Calculated properties

compound; symmetry; method; remark; theoretical Eg [eV]
NaTbO2 (sodium terbium oxide); I41/amd, #141; rev-vdW-DF2; 4f levels left out; 4.06
Rb2ZnSnSe4 (rubidium zinc tin selenide); Fddd, #70; HSE06; -; 2.70
Ge1 Sb2 Se4; R3m, #160; vdW-DF-cx; -; 0.17
Lu4Zr3O12 (lutetium zirconium oxide); P-1, #2; DD-r²SCANH with spin-orbit coupling; -; 6.78